Within DFT-r2SCAN, MgIrSb [Pnma] is found to have an absorptive part of the interband relative permittivity at 0.5 eV of 60, an absorptive part of the interband relative permittivity at 0.75 eV of 46, an absorptive part of the interband relative permittivity at 1 eV of 25, an absorptive part of the interband relative permittivity at 1.25 eV of 18, an absorptive part of the interband relative permittivity at 1.5 eV of 18 and an absorptive part of the interband relative permittivity at 2 eV of 11.
Within DFT-r2SCAN, ErRuGa3 [Pm-3m] is found to have an absorptive part of the interband relative permittivity at 3 eV of 14 and an absorptive part of the interband relative permittivity at 5 eV of 11.
ScMo6S8 [R-3] was studied in DFT-r2SCAN, where its absorptive part of the interband relative permittivity at 0.5 eV equals 9.5, its absorptive part of the interband relative permittivity at 0.75 eV equals 3.0, its absorptive part of the interband relative permittivity at 1 eV equals 2.7, its absorptive part of the interband relative permittivity at 1.25 eV equals 8.9, its absorptive part of the interband relative permittivity at 1.5 eV equals 11 and its absorptive part of the interband relative permittivity at 2 eV equals 16.
Sr3Cu2Sb4 [C2/m] was studied in r²SCAN+rVV10, where its absorptive part of the interband relative permittivity at 3 eV equals 12 and its absorptive part of the interband relative permittivity at 5 eV equals 6.7.
Within DFT-r2SCAN, ScTi5Ru6 [Immm] is found to have an absorptive part of the interband relative permittivity at 0.5 eV of 13, an absorptive part of the interband relative permittivity at 0.75 eV of 15, an absorptive part of the interband relative permittivity at 1 eV of 8.1, an absorptive part of the interband relative permittivity at 1.25 eV of 12, an absorptive part of the interband relative permittivity at 1.5 eV of 20 and an absorptive part of the interband relative permittivity at 2 eV of 38.
Within DFT-r2SCAN, Mg2AgN [Cmcm] is found to have an absorptive part of the interband relative permittivity at 0.5 eV of 3.8, an absorptive part of the interband relative permittivity at 0.75 eV of 6.9, an absorptive part of the interband relative permittivity at 1 eV of 15, an absorptive part of the interband relative permittivity at 1.25 eV of 18, an absorptive part of the interband relative permittivity at 1.5 eV of 13 and an absorptive part of the interband relative permittivity at 2 eV of 13.
Within DFT-r2SCAN, ScTaAl2 [Pmmm] is found to have an absorptive part of the interband relative permittivity at 3 eV of 15 and an absorptive part of the interband relative permittivity at 5 eV of 8.4.
Sb [Pm-3m] was studied in r²SCAN+rVV10, where its absorptive part of the interband relative permittivity at 3 eV equals 1.8 and its absorptive part of the interband relative permittivity at 5 eV equals 0.48.
NbVMo14 [Cmmm] was studied in DFT-r2SCAN, where its absorptive part of the interband relative permittivity at 0.5 eV equals 26, its absorptive part of the interband relative permittivity at 0.75 eV equals 22, its absorptive part of the interband relative permittivity at 1 eV equals 26, its absorptive part of the interband relative permittivity at 1.25 eV equals 30, its absorptive part of the interband relative permittivity at 1.5 eV equals 32 and its absorptive part of the interband relative permittivity at 2 eV equals 29.
Sr12Au6In [Im-3] was studied in DFT-r2SCAN, where its absorptive part of the interband relative permittivity at 3 eV equals 6.1 and its absorptive part of the interband relative permittivity at 5 eV equals 2.9.
CaZrNbIr2 [I-4m2] was studied in DFT-r2SCAN, where its absorptive part of the interband relative permittivity at 0.5 eV equals 46, its absorptive part of the interband relative permittivity at 0.75 eV equals 35, its absorptive part of the interband relative permittivity at 1 eV equals 30, its absorptive part of the interband relative permittivity at 1.25 eV equals 17, its absorptive part of the interband relative permittivity at 1.5 eV equals 14 and its absorptive part of the interband relative permittivity at 2 eV equals 11.
Within DFT-r2SCAN, MoAs4 [C2/c] is found to have an absorptive part of the interband relative permittivity at 0.5 eV of 6.6, an absorptive part of the interband relative permittivity at 0.75 eV of 6.5, an absorptive part of the interband relative permittivity at 1 eV of 8.3, an absorptive part of the interband relative permittivity at 1.25 eV of 14, an absorptive part of the interband relative permittivity at 1.5 eV of 16 and an absorptive part of the interband relative permittivity at 2 eV of 13.
Within DFT-r2SCAN, SrPt4Si4 [I422] is found to have an absorptive part of the interband relative permittivity at 3 eV of 19 and an absorptive part of the interband relative permittivity at 5 eV of 8.2.
SrPd2Al8 [C2/m] was studied in DFT-r2SCAN, where its absorptive part of the interband relative permittivity at 0.5 eV equals 58, its absorptive part of the interband relative permittivity at 0.75 eV equals 49, its absorptive part of the interband relative permittivity at 1 eV equals 35, its absorptive part of the interband relative permittivity at 1.25 eV equals 29, its absorptive part of the interband relative permittivity at 1.5 eV equals 27 and its absorptive part of the interband relative permittivity at 2 eV equals 21.
CaCo2SiC [Cmcm] was studied in DFT-r2SCAN, where its absorptive part of the interband relative permittivity at 0.5 eV equals 35, its absorptive part of the interband relative permittivity at 0.75 eV equals 26, its absorptive part of the interband relative permittivity at 1 eV equals 21, its absorptive part of the interband relative permittivity at 1.25 eV equals 19, its absorptive part of the interband relative permittivity at 1.5 eV equals 17 and its absorptive part of the interband relative permittivity at 2 eV equals 20.
Within DFT-r2SCAN, Pb [Fm-3m] is found to have an absorptive part of the interband relative permittivity at 3 eV of 14 and an absorptive part of the interband relative permittivity at 5 eV of 1.7.
Cu2HfIn [P6_3/mmc] was studied in DFT-r2SCAN, where its absorptive part of the interband relative permittivity at 3 eV equals 13 and its absorptive part of the interband relative permittivity at 5 eV equals 11.
Within DFT-r2SCAN, Ag3Te [I4/mmm] is found to have an absorptive part of the interband relative permittivity at 0.5 eV of 20, an absorptive part of the interband relative permittivity at 0.75 eV of 20, an absorptive part of the interband relative permittivity at 1 eV of 13, an absorptive part of the interband relative permittivity at 1.25 eV of 14, an absorptive part of the interband relative permittivity at 1.5 eV of 17 and an absorptive part of the interband relative permittivity at 2 eV of 18.
Within DFT-r2SCAN, HfTiCAs [P6_3mc] is found to have an absorptive part of the interband relative permittivity at 0.5 eV of 23, an absorptive part of the interband relative permittivity at 0.75 eV of 13, an absorptive part of the interband relative permittivity at 1 eV of 9.9, an absorptive part of the interband relative permittivity at 1.25 eV of 13, an absorptive part of the interband relative permittivity at 1.5 eV of 16 and an absorptive part of the interband relative permittivity at 2 eV of 14.
Within DFT-r2SCAN, MgIn3Ga [P-1] is found to have an absorptive part of the interband relative permittivity at 0.5 eV of 195, an absorptive part of the interband relative permittivity at 0.75 eV of 129, an absorptive part of the interband relative permittivity at 1 eV of 81, an absorptive part of the interband relative permittivity at 1.25 eV of 55, an absorptive part of the interband relative permittivity at 1.5 eV of 42 and an absorptive part of the interband relative permittivity at 2 eV of 22.
PdAl4Si [I41/amd] was studied in DFT-r2SCAN, where its absorptive part of the interband relative permittivity at 0.5 eV equals 36, its absorptive part of the interband relative permittivity at 0.75 eV equals 25, its absorptive part of the interband relative permittivity at 1 eV equals 22, its absorptive part of the interband relative permittivity at 1.25 eV equals 19, its absorptive part of the interband relative permittivity at 1.5 eV equals 24 and its absorptive part of the interband relative permittivity at 2 eV equals 36.
CaPtGe2 [Cmcm] was studied in DFT-r2SCAN, where its absorptive part of the interband relative permittivity at 3 eV equals 13 and its absorptive part of the interband relative permittivity at 5 eV equals 6.8.
PdCuAl3 [Cmc2_1] was studied in DFT-r2SCAN, where its absorptive part of the interband relative permittivity at 3 eV equals 18 and its absorptive part of the interband relative permittivity at 5 eV equals 6.8.
Ca2Pt4AlSi3 [P-4m2] was studied in DFT-r2SCAN, where its absorptive part of the interband relative permittivity at 3 eV equals 8.2 and its absorptive part of the interband relative permittivity at 5 eV equals 6.1.